| Formula | Case | Theory | Remark | Bond distance R(O–H) [Å] | Bond distance R(O–Hf) [Å] | H···acceptor distance of the hydrogen bond accepted from O [Å] | Vertical distance above the highest heavy atom of the adsorbate-free surface [Å] |
|---|---|---|---|---|---|---|---|
| hydroxylated α-cristobalite SiO$_{2}$(101) (single silanols, 4.9 OH/nm²) | O atom (in C2H8HfInO3; bonded to H and Hf; accepting an H bond from O) of the adsorbed product of the step Hf-O-H* + InMe3 → Hf-O-InMe2* + CH4 (earlier: HfCl4 binds at O-H and loses Cl as HCl, then H2O replaces the grafted group's Cl with OH, releasing HCl (three times)), at a coverage of 0.61/nm² | r²SCAN+rVV10 | the product may have lower forms | 0.96 | 1.99 | 1.89 | 1.6 |